Formula & Case & Theory & Remark & Segregation energy from the ninth atomic layer to the top atomic layer (a covered site) (negative if favourable) [eV] & Segregation energy from the ninth atomic layer to the top atomic layer (a threefold site next to one anion) (negative if favourable) [eV] & Segregation energy from the ninth atomic layer to the third atomic layer (negative if favourable) [eV] & Segregation energy from the ninth atomic layer to the fifth atomic layer (negative if favourable) [eV] & Segregation energy from the ninth atomic layer to the seventh atomic layer (negative if favourable) [eV] \\
\hline
H-capped GaP(001)-2×2 & neutral As atom on P's site, one H atom per surface dimer, 1.18 nm² supercell & HSE06-D3(BJ)//r2SCAN+rVV10 & r2SCAN+rVV10 missed its lab check & 0.14 & -0.25 & -0.17 & -0.01 & -0.04 \\
H-capped InP(001)-2×2 & neutral Si atom on P's site, one H atom per surface dimer, 1.39 nm² supercell & rev-vdW-DF2//r2SCAN+rVV10 & r2SCAN+rVV10 missed its lab check & -0.89 & -0.38 & -0.58 & -0.08 & -0.09 \\